Computed values

With DFT (PBE), we obtain for TaCu (10-10) [R-3m] (4.0 Å slab) (remark: doubtful: it includes the strain energy of another functional's geometry) a surface energy per unit area of 2.0 J/m^2.

With MACE-MPA-0 (machine-learned potential), we obtain for TiRuO4 (100) [P-421m] (9.3 Å slab) a surface energy per unit area of 0.9 J/m^2.

With PET-OMat-S (machine-learned potential), we obtain for the (010) surface of W3GeSi5 [Fmm2] (13.8 Å film) a surface energy per unit area of 2.0 J/m^2.

Calculations on KMnS2 (001) [C2/c] (4.9 Å slab) with revPBE (remark: doubtful: it includes the strain energy of another functional's geometry) yield a surface energy per unit area of 0.2 J/m^2.

With DFT (PBEsol), we obtain for the (111) surface of Ag3Zn [Pm-3m] (6.9 Å film) a surface energy per unit area of 1.0 J/m^2.

Experiment gives Co (Fm-3m) a mean surface energy of 2.282 J/m² (high temperature, near melting point). With DFT (PBEsol), we obtain for beta-Co (111) (8.0 Å slab) a surface energy per unit area of 2.4 J/m^2.

Calculations on the (001) surface of B20 CoGe [P213] (7.0 Å film) with DFT (PBE) yield a surface energy per unit area of 1.3 J/m^2.

Calculations on MgCd2Te3 (010) [Imm2] (6.9 Å slab) with DFT (PBEsol) yield a surface energy per unit area of 0.3 J/m^2.

As measured, Si3N4 (phase not stated) has a mean surface energy of 1.8 J/m² (powder, clean, not oxidised). With DFT (PBE), we obtain for beta-Si3N4 (0001) [P63/m] (7.3 Å slab) a surface energy per unit area of 2.7 J/m^2.

Calculations on the (100) surface of VCo2NiSi2 [Pmn21] (5.4 Å film) with rVV10 (remark: doubtful: it includes the strain energy of another functional's geometry) yield a surface energy per unit area of 2.4 J/m^2.

Calculations on BaSrTiSnO6 (100) [I-4] (5.7 Å slab) with PET-OMat-S (machine-learned potential) yield a surface energy per unit area of 0.7 J/m^2.

With PET-OMat-S (machine-learned potential), we obtain for orthorhombic PtSi (001) [Pnma] (8.9 Å slab) a surface energy per unit area of 1.4 J/m^2.

With DFT-LDA, we obtain for C54 TiSi2 (001) [Fddd] (4.3 Å slab) (remark: doubtful: it includes the strain energy of another functional's geometry) a surface energy per unit area of 2.1 J/m^2.

Calculations on GaPN2O (010) [Cm] (17.6 Å slab) with DFT-LDA (remark: doubtful: it includes the strain energy of another functional's geometry) yield a surface energy per unit area of 2.3 J/m^2.

Calculations on NiBi2 (001) [C2/m] (10.9 Å slab) with SevenNet-0 (machine-learned potential) yield a surface energy per unit area of 0.2 J/m^2.

With DFT (PBE), we obtain for PtNiSi (11-20) [P3m1] (5.8 Å slab) a surface energy per unit area of 1.7 J/m^2.